With the RPA on formation and cohesion (on r²SCAN's orbitals), we obtain for BeCN2 (Cmc2_1) an E_f (RPA) of -0.52 eV per atom and an E_coh (RPA) of 5.48 eV per atom.
With the RPA on formation and cohesion (on r²SCAN's orbitals), we obtain for ScY3P4 (R-3m) an E_f (RPA) of -1.78 eV per atom and an E_coh (RPA) of 5.55 eV per atom.
With the RPA on formation and cohesion (on r²SCAN's orbitals), we obtain for 2H-NiBaO3 (P6_3/mmc) an E_f (RPA) of -1.89 eV per atom and an E_coh (RPA) of 4.57 eV per atom.
Calculations on In2Rh (Fm-3m) with the RPA on formation and cohesion (on r²SCAN's orbitals) (remark: from fcc In) yield an E_f (RPA) of -0.34 eV per atom.